[DD-PBE0 on HSE06 geometries] zircon (ZrSiO4), V_O-La_Zr pair, charge 0, spin 1/2, about Cs symmetry (remark: this charge is never the stable one): total spin-up minus spin-down population of the La atoms = 0.07 electrons, total spin-up minus spin-down population of the O atoms = 0.31 electrons, total spin-up minus spin-down population of the Si atoms = 0.55 electrons, total spin-up minus spin-down population of the Zr atoms = 0.06 electrons
[DD-PBE0 on HSE06 geometries] monoclinic ZrO2 (space group P21/c), La on Zr's site next to a vacancy of O, charge 0, spin 1/2, on the O site with 3 Zr at a mean 2.09 Å, about C1 symmetry: total spin-up minus spin-down population of the La atoms = 0.19 electrons, total spin-up minus spin-down population of the O atoms = 0.29 electrons, total spin-up minus spin-down population of the Zr atoms = 0.52 electrons
[HSE06] hexagonal La2O3, Sc_La, charge -1, spin 1/2, about Cs symmetry (remark: the cell is far too small for this state): total spin-up minus spin-down population of the La atoms = 0.51 electrons, total spin-up minus spin-down population of the O atoms = 0.48 electrons, total spin-up minus spin-down population of the Sc atoms = 0.01 electrons